Crystal & Theory & Remark & Thermochemical threshold energy at 0 K [eV] \\
\hline
O⁺ + Se + 2e⁻ channel in the electron ionization of gas-phase SeO & r2SCAN-D4//ωB97X-D3(BJ) & not checked against measurements & 18.35 \\
Ti(NH$_{2}$)⁻ formation by electron attachment to gas-phase TiF(NH$_{2}$) with loss of a neutral fluorine atom & ωB97M-V//ωB97X-D3(BJ) & not checked against measurements & 5.75 \\
the gas-phase dissociative ionization e⁻ + AlMe2(StBu) → AlMe2⁺ + StBu + 2 e⁻ & ωB97M-V//ωB97X-D3(BJ) & not checked against measurements & 10.05 \\
gas-phase DEA reaction ReO$_{2}$Cl$_{2}$ + e⁻ → ReO$_{2}$Cl + Cl⁻ & r2SCAN-D4//ωB97X-D3(BJ) & not checked against measurements & -0.09 \\
reaction RuCl₂Br₂(g) + e⁻ → RuClBr₂⁻(g) + Cl(g) & B2GP-PLYP-D3(BJ)//ωB97X-D3(BJ) & not checked against measurements & -0.91 \\
gas-phase dissociative ionization e⁻ + TaCpCl4 → TaCpCl3 + Cl⁺ + 2 e⁻ & B2GP-PLYP-D3(BJ)//ωB97X-D3(BJ) & not checked against measurements & 16.34 \\
gas-phase DEA reaction GaCl$_{2}$(PH$_{3}$) + e⁻ → GaCl(PH$_{3}$) + Cl⁻ & r2SCAN-D4//ωB97X-D3(BJ) & not checked against measurements & -0.97 \\
gas-phase ion-pair dissociation e⁻ + TeOBr → TeBr⁺ + O⁻ + e⁻ & r2SCAN-D4//ωB97X-D3(BJ) & not checked against measurements & 10.90 \\